Within PBEsol, the (010) surface of Cs2PdBi2 (Cmcm) (15.1 Å film) is found to have an electron affinity (EA) of 2.08 eV. Within r2SCAN+rVV10, the vacancy-ordered double perovskite Rb2ZrCl6 (111) surface (5.8 Å thick film) is found to have an electron affinity (EA) of 3.11 eV. the BaCaSi (010) surface (Pnma) (10.0 Å thick film) was studied in PBEsol, where its electron affinity (EA) equals 2.29 eV. the Bi2Se3 (0001) surface (R-3c) (9.7 Å thick film) was studied in r²SCAN, where its electron affinity (EA) equals 3.82 eV. Within r²SCAN, the MgCd2HgTe4 (11-20) surface (R3m) (9.2 Å thick film) is found to have an electron affinity (EA) of 3.84 eV. the Cd2Hg3S3Se2 (010) surface (Imm2) (6.3 Å thick film) was studied in r2SCAN+D3(BJ)-ATM, where its electron affinity (EA) equals 4.45 eV. Within TM, the SrInP (100) surface (P4/nmm) (4.3 Å thick film) is found to have an electron affinity (EA) of 3.26 eV. Within r2SCAN+rVV10, a two-dimensional crystal of W3MoS8 (Pm) (thickness 1 layer) is found to have an electron affinity (EA) of 4.10 eV.